Computed values

PbSb2SnO6 in R3, No. 146; MACE-MPA-0+D3(BJ) (machine-learned potential); lowest optical phonon at the zone centre (negative if imaginary) 45.73 cm⁻¹
Rh3Cu in P4/mmm, No. 123; rev-vdW-DF2; lowest optical phonon at the zone centre (negative if imaginary) 129.6 cm⁻¹
Pb4SnS3Se2 in Imm2; SevenNet-l3i5 (machine-learned potential); lowest optical phonon at the zone centre (negative if imaginary) -113.1 cm⁻¹
NbRh in P4/mmm, +1.2% shear strain between [100] and [001]; GGA-PBEsol; lowest optical phonon at the zone centre (negative if imaginary) 156.8 cm⁻¹
Ba4Se2BrCl3 in Cm, No. 8; PET-OMAD-S+D3(BJ) (machine-learned potential); lowest optical phonon at the zone centre (negative if imaginary) 45.25 cm⁻¹
Ba2TiMnSe6 in P-3m1, No. 164, ε_biax = +2.25% in the (0001) plane; GGA-PBEsol (remark: not the ground state); lowest optical phonon at the zone centre (negative if imaginary) -39.61 cm⁻¹
AuTlBr4 in C2/m, No. 12, ε_biax = -0.75% in the (010) plane; r2SCAN+rVV10; lowest optical phonon at the zone centre (negative if imaginary) 38.97 cm⁻¹
Sr3NbSn2O9 in P-3m1, No. 164; HSE (remark: doubtful: the run may have ended in a false, metastable or unconverged electronic or spin state); lowest optical phonon at the zone centre (negative if imaginary) -474.9 cm⁻¹
Cs3RbAs4H4 in P1, No. 1, under an applied pressure of 3 GPa; GGA-PBEsol; lowest optical phonon at the zone centre (negative if imaginary) 44.76 cm⁻¹
SrClBr in P4/nmm; r²SCAN; lowest optical phonon at the zone centre (negative if imaginary) 49.16 cm⁻¹; mean lattice thermal conductivity at 300 K 1.529 W/(m K); lattice thermal conductivity across the c axis at 300 K 1.598 W/(m K); lattice thermal conductivity along the c axis at 300 K 1.391 W/(m K); mean lattice thermal conductivity at 300 K with a single isotope of each element 1.532 W/(m K)
LaYGaIn in F-43m, No. 216; HSE12; lowest optical phonon at the zone centre (negative if imaginary) 120.4 cm⁻¹
ScNi4Al in Cmmm, No. 65; MACE-MPA-0 (machine-learned potential); lowest optical phonon at the zone centre (negative if imaginary) 78.92 cm⁻¹
Cu2ZnGeSe3Te in Cm, No. 8; PET-OMat-S (machine-learned potential); lowest optical phonon at the zone centre (negative if imaginary) 55.55 cm⁻¹
Nb2W5 in R-3m, No. 166, ε_biax = +1% in the (0001) plane; PET-MAD-S 1.6 (machine-learned potential); lowest optical phonon at the zone centre (negative if imaginary) 116.3 cm⁻¹
Hf2Nb2In in I4/mmm, No. 139; PET-OMat-S (machine-learned potential); lowest optical phonon at the zone centre (negative if imaginary) 81.44 cm⁻¹
TiPt2Se4Te2 in P-3m1, No. 164, +2% [11-20] uniaxial strain, lateral dimensions fixed; rVV10; lowest optical phonon at the zone centre (negative if imaginary) 23.23 cm⁻¹
L10 manganese aluminum; r²SCAN; lowest optical phonon at the zone centre (negative if imaginary) 279.0 cm⁻¹
NiCu3In2 in P-3m1, No. 164, under biaxial strain of +2.4% in the (10-10) plane, other dimensions fixed; r²SCAN; lowest optical phonon at the zone centre (negative if imaginary) 60.24 cm⁻¹
ReO3-type tungsten trioxide, sheared by +2.25% between the [001] and [110] axes; LDA; lowest optical phonon at the zone centre (negative if imaginary) -247.8 cm⁻¹
Zn2SnSe4 in I-4, No. 82; r²SCAN; lowest optical phonon at the zone centre (negative if imaginary) 71.76 cm⁻¹
Cs2Pb2BrCl5 in Cm, No. 8; GGA-PBEsol; lowest optical phonon at the zone centre (negative if imaginary) 25.77 cm⁻¹; mean electronic relative permittivity 3.707; long-wavelength refractive index (mean over directions) 1.925
Zr2AuZn in P4mm, No. 99; GGA-PBEsol; lowest optical phonon at the zone centre (negative if imaginary) 100.1 cm⁻¹; resistivity from phonons at 300 K (in the basal plane) 19.96 μΩ cm; resistivity from phonons at 300 K (along c) 51.89 μΩ cm; electron-phonon coupling constant λ 0.300; electrons' mean free path at 300 K 7.593 nm
magnesium gallium selenide (MgGa2Se4) in P-42m, No. 111; HSE; lowest optical phonon at the zone centre (negative if imaginary) 82.01 cm⁻¹
Cs3H2F in P-3m1, No. 164; r²SCAN; lowest optical phonon at the zone centre (negative if imaginary) 34.60 cm⁻¹; mean electronic relative permittivity 2.660; long-wavelength refractive index (mean over directions) 1.631; birefringence (extraordinary less ordinary index) 0.000